Computed values

F(O) (site 7 of 8) in NbTa3O10 [Cm] (1 out of 20) was studied in DFT-PBE, where its unit-cell edge length a equals 7.801 Å, its unit cell dimension b equals 7.758 Å, its c-axis length equals 6.885 Å, its average nearest-neighbor distance at the 3-coordinate dopant site equals 2.207 Å and its volume change per atom equals 0.964 %.
Zr(Nb) in D022 niobium trialuminide (1 out of 9) was studied in DFT (LDA), where its unit-cell edge length a equals 3.808 Å, its c-axis length equals 8.565 Å, its average nearest-neighbor distance at the 12-coordinate dopant site equals 2.827 Å and its volume change per atom equals 1.092 %.
Nb(Mo) (site 1 of 2) in Mo2W2Se5Te3 [P3m1] (1 out of 6) was studied in PBE+D3(BJ), where its unit-cell edge length a equals 3.368 Å, its c-axis length equals 26.07 Å, its average nearest-neighbor distance at the 6-coordinate dopant site equals 2.652 Å and its volume change per atom equals 0.273 %.
Within DFT-PBEsol, Ga3In2N5 [C2] is found to have a unit-cell edge length a of 10.41 Å, a unit cell dimension b of 4.699 Å and a c-axis length of 7.375 Å.